Computed values

1. CrOF [Pmmn, No. 59]: r2SCAN+U+rVV10 hole density of states mass 3.0 m_e, effective density of valence states at 300 K 1.3e+20 per cm³, distance to the next valence band of its spin 0.64 eV
2. Dy₂Te₅O₁₃ [P1̄, No. 2]: r2SCAN+rVV10 hole density of states mass 3.6 m_e, effective density of valence states at 300 K 1.7e+20 per cm³, distance to the next valence band 0.09 eV
3. TeO₃ [C2/m, No. 12]: r2SCAN+rVV10 hole density of states mass 7.5 m_e, effective density of valence states at 300 K 5.1e+20 per cm³, distance to the next valence band 0.01 eV
4. CH₂HgN₅ [P2₁/c, No. 14]: r2SCAN+rVV10 hole density of states mass 2.0 m_e, effective density of valence states at 300 K 7.2e+19 per cm³, distance to the next valence band 0.16 eV
5. TmO₂H₂Cl [Pnma, No. 62]: r2SCAN+rVV10 hole density of states mass 2.1 m_e, effective density of valence states at 300 K 7.7e+19 per cm³, distance to the next valence band 0.00 eV
6. ZnHPO₄·H₂O [P1̄, No. 2]: r2SCAN+rVV10 hole density of states mass 10 m_e, effective density of valence states at 300 K 8.2e+20 per cm³, distance to the next valence band 0.03 eV
7. C7H3NO4Pb [P21/c]: r2SCAN+rVV10 hole density of states mass 7.8 m_e, effective density of valence states at 300 K 5.5e+20 per cm³, distance to the next valence band 0.00 eV
8. AlHS [Pnnm, No. 58]: r2SCAN+rVV10 hole density of states mass 1.6 m_e, effective density of valence states at 300 K 5.2e+19 per cm³, distance to the next valence band 0.28 eV
9. LiScGeSe3 [P21/m]: r2SCAN+rVV10 hole density of states mass 2.4 m_e, effective density of valence states at 300 K 9.3e+19 per cm³, distance to the next valence band 0.50 eV
10. NbTlOBr₄ [C2, No. 5]: r2SCAN+rVV10 hole density of states mass 0.87 m_e, effective density of valence states at 300 K 2e+19 per cm³, distance to the next valence band 0.63 eV
11. OsBr₅Cl [P1̄, No. 2]: r2SCAN+rVV10 hole density of states mass 1.8 m_e, effective density of valence states at 300 K 5.9e+19 per cm³, distance to the next valence band of its spin 0.21 eV
12. CH₅MnO₄P [Pnma, No. 62]: r2SCAN+rVV10 hole density of states mass 14 m_e, effective density of valence states at 300 K 1.3e+21 per cm³, distance to the next valence band of its spin 0.00 eV
13. Sr(OH)₂·H₂O [Pmc2₁, No. 26]: r2SCAN+rVV10 hole density of states mass 4.9 m_e, effective density of valence states at 300 K 2.7e+20 per cm³, distance to the next valence band 0.05 eV
14. Tc₂LiBr₈ [P1, No. 1]: r2SCAN+rVV10 hole density of states mass 11 m_e, effective density of valence states at 300 K 8.9e+20 per cm³, distance to the next valence band of its spin 0.66 eV
15. SnGaON [Pca2₁, No. 29]: r2SCAN+rVV10 hole density of states mass 1.2 m_e, effective density of valence states at 300 K 3.5e+19 per cm³, distance to the next valence band 0.57 eV
16. PdSeO₃ [C2/m, No. 12]: r2SCAN+rVV10 hole density of states mass 4.7 m_e, effective density of valence states at 300 K 2.6e+20 per cm³, distance to the next valence band 0.50 eV
17. AgTa2F12 [P-1]: r2SCAN+rVV10 hole density of states mass 13 m_e, effective density of valence states at 300 K 1.2e+21 per cm³, distance to the next valence band of its spin 0.89 eV, distance to the valence top of the other spin 0.21 eV
18. Ca₂CN₂I₂ [C2/m, No. 12]: r2SCAN+rVV10 hole density of states mass 3.4 m_e, effective density of valence states at 300 K 1.6e+20 per cm³, distance to the next valence band 0.05 eV
19. C₄H₆CaN₆O₈P₂ [P2₁/c, No. 14]: r2SCAN+rVV10 hole density of states mass 17 m_e, effective density of valence states at 300 K 1.8e+21 per cm³, distance to the next valence band 0.00 eV
20. CdF₂·H₂O [Cmc2₁, No. 36]: r2SCAN+rVV10 hole density of states mass 6.0 m_e, effective density of valence states at 300 K 3.7e+20 per cm³, distance to the next valence band 0.31 eV
21. TaWTeSe3 [Pm]: r2SCAN+rVV10 hole density of states mass 5.5 m_e, effective density of valence states at 300 K 3.2e+20 per cm³, distance to the next valence band of its spin 0.16 eV
22. C₁₄H₁₂Ag₂N₂O₄ [C2/c, No. 15]: r2SCAN+rVV10 hole density of states mass 9.6 m_e, effective density of valence states at 300 K 7.4e+20 per cm³, distance to the next valence band 0.00 eV
23. Sc₂LiI₆ [P1̄, No. 2]: r2SCAN+rVV10 hole density of states mass 7.6 m_e, effective density of valence states at 300 K 5.3e+20 per cm³, distance to the next valence band of its spin 0.15 eV
24. Cu3Mn(PO4)4 [Pm]: DFT-HSE06 hole density of states mass 3.2 m_e, effective density of valence states at 300 K 1.5e+20 per cm³